Calculated properties

At the r2SCAN+rVV10 level, La7FeBr12 (R-3) shows an n-type DOS effective mass of 4.0 m₀, a Nc at 300 K of 2e+20 cm^-3, a gap to the next-higher conduction band in the same spin channel of 0.03 eV, a valence-band hole effective mass of 6.8 m₀, a hole DOS effective mass of 7.4 m₀ and an effective density of states at the valence band edge at 300 K of 5e+20 cm^-3.